At the LDA level, the (010) surface of Cd4HgS4Te in Cm (8.4 Å film) (remark: doubtful: it includes the strain energy of another functional's geometry) shows a surface energy of 0.46 J/m2.
According to r2SCAN, an Al₅Co₂Ir₂Ni(110) slab in P2/m, no. 10 (7.9 Å thick film) has a surface energy of 2.76 J/m2.
According to HSE06, the (100) surface of Pb2SeTe in P4/nmm (8.9 Å film) has a surface energy of 0.20 J/m2.
According to r2SCAN+D3(BJ), the (010) surface of dimagnesium silicate (Mg₂SiO₄) in Fddd, no. 70 (7.0 Å thick film) has a surface energy of 1.29 J/m2.
At the MS0 level, the (11-20) surface of CaGeSeO6 in P312 (9.8 Å film) (remark: doubtful: it includes the strain energy of another functional's geometry) shows a surface energy of 1.06 J/m2.
According to r2SCAN+rVV10, an ordered LaAs₀.₅Sb₀.₅(112̄0) slab in P6₃/mmc, no. 194 (11.0 Å thick film) has a surface energy of 1.12 J/m2.
At the r2SCAN level, a CaCdCs₂I₆(101̄0) slab in P3̄m1, no. 164 (14.3 Å thick film) shows a surface energy of 0.07 J/m2.
At the r2SCAN+SOC level, a TiW₂(101) slab in I4/mmm, no. 139 (11.9 Å thick film) shows a surface energy of 3.20 J/m2.
At the HSE06 level, a FeRh₄Si₂(0001) slab in R3̄m, no. 166 (6.6 Å thick film) (remark: doubtful: it includes the strain energy of another functional's geometry) shows a surface energy of 1.81 J/m2.
At the HISS level, an AuNb₅Pd₄(110) slab in P4/mmm, no. 123 (5.9 Å thick film) (remark: doubtful: it includes the strain energy of another functional's geometry) shows a surface energy of 2.25 J/m2.
At the HSE06 level, an Au₂Cu₂Sn(100) slab in P4/mbm, no. 127 (10.4 Å thick film) (remark: doubtful: it includes the strain energy of another functional's geometry) shows a surface energy of 0.93 J/m2.
At the r2SCAN+rVV10 level, an AuNiSb(110) slab in F4̄3m, no. 216 (6.4 Å thick film) shows a surface energy of 1.17 J/m2.
At the vdW-DF2 level, an Al₃RuSn₂Y₃(101̄0) slab in P6̄2m, no. 189 (18.6 Å thick film) (remark: doubtful: it includes the strain energy of another functional's geometry) shows a surface energy of 0.90 J/m2.
According to PBEsol, a Ru₃Si₂Zn(110) slab in P4/mmm, no. 123 (8.2 Å thick film) has a surface energy of 2.21 J/m2.
According to PET-MAD-S 1.6 (machine-learned potential), the (100) surface of Fr2AsOF5 in I4mm (12.7 Å film) has a surface energy of 0.18 J/m2.
At the PBEsol level, a Rh₂ScSi(100) slab in I4/mmm, no. 139 (6.2 Å thick film) shows a surface energy of 1.87 J/m2.
At the AM05 level, the (112̄0) surface of cesium hexafluoroiodate(V) (CsIF₆) in R3̄, no. 148 (4.1 Å thick film) (remark: doubtful: it includes the strain energy of another functional's geometry) shows a surface energy of 0.07 J/m2.
At the r2SCAN level, the (100) surface of MgGa2SiN4 in I-42m (4.5 Å film) shows a surface energy of 3.40 J/m2.
At the HSE06 level, the (100) surface of InAl4P5 in I-4 (13.1 Å film) shows a surface energy of 1.67 J/m2.
According to SevenNet-l3i5 (machine-learned potential), the (100) surface of WRh3 in Pmmn (8.6 Å film) has a surface energy of 1.79 J/m2.
At the PET-OMat-S (machine-learned potential) level, a GeS₃Sc₆Se₂(010) slab in C2/m, no. 12 (11.2 Å thick film) shows a surface energy of 0.80 J/m2.
According to PBEsol+U, an AuCoNa₂O₄(010) slab in Amm2, no. 38 (5.4 Å thick film) (remark: not the ground state; doubtful: it includes the strain energy of another functional's geometry) has a surface energy of 0.02 J/m2.
According to vdW-DF3-opt2, a C₂Y₃(112̄0) slab in R3̄m, no. 166 (3.6 Å thick film) (remark: doubtful: it includes the strain energy of another functional's geometry) has a surface energy of 1.29 J/m2.
According to HSE06, the (100) surface of Ta2Ge in Pnma (13.6 Å film) (remark: doubtful: it includes the strain energy of another functional's geometry) has a surface energy of 3.24 J/m2.